PBEsol gives ordered GaAs0.875P0.125 (P3m1) ((0001) biaxial strain, ε∥ = -2.4%, ε⊥ = 0) a lowest optical phonon at the zone centre (negative if imaginary) of 29.97 cm⁻¹.
MACE-MPA-0 (machine-learned potential) gives LuAuSn (F-43m) (1 GPa) a lowest optical phonon at the zone centre (negative if imaginary) of 117.8 cm⁻¹.
GFN1-xTB (tight binding) gives TiO2 (P3221) (+1.6% biaxial strain in the (0001) plane) a lowest optical phonon at the zone centre (negative if imaginary) of 49.07 cm⁻¹.
SevenNet-0 (machine-learned potential) predicts that PtPdMn2 (C2/m) (remark: not the ground state) has a lowest optical phonon at the zone centre (negative if imaginary) of 84.24 cm⁻¹.
r2SCAN gives CuAu-ordered In0.5Ga0.5P a lowest optical phonon at the zone centre (negative if imaginary) of 82.20 cm⁻¹.
PET-OMAD-S (machine-learned potential) predicts that zinc silicon nitride (R3m) (biaxial ε∥ = -0.8%, (0001) plane) has a lowest optical phonon at the zone centre (negative if imaginary) of 162.6 cm⁻¹.
PBEsol gives Pb2CaMoO6 (Fm-3m) a lowest optical phonon at the zone centre (negative if imaginary) of -200.5 cm⁻¹, a mean electronic relative permittivity of 7.368, a long-wavelength refractive index (mean over directions) of 2.715 and a birefringence (extraordinary less ordinary index) of 0.000.
MACE-MPA-0 (machine-learned potential) predicts that PbSi3Ge4 (P-4m2) has a lowest optical phonon at the zone centre (negative if imaginary) of 47.72 cm⁻¹.
PET-OMat-S (machine-learned potential) predicts that Sr3SeTe2 (P-6m2) has a lowest optical phonon at the zone centre (negative if imaginary) of 47.92 cm⁻¹.
MACE-MPA-0 (machine-learned potential) predicts that Ru2CoPtAl4 (Cmmm) has a lowest optical phonon at the zone centre (negative if imaginary) of 100.2 cm⁻¹.
PBE gives Al3As2Sb (Pm) a lowest optical phonon at the zone centre (negative if imaginary) of 51.33 cm⁻¹.
PET-OMat-S+D3(BJ) (machine-learned potential) gives γ-indium(II) selenide (+2% [0001] uniaxial strain) a lowest optical phonon at the zone centre (negative if imaginary) of 35.31 cm⁻¹.